Simulation summary

With r²SCAN, we obtain for monoclinic tantalum niobium vanadium nitride (Ta3Nb2VN3) [Cm] a V/N of 12.9 Å^3/atom. With r²SCAN, we obtain for triclinic Cu6Pt5Pd2NiCo2 [P1] a V/N of 13.2 Å^3/atom.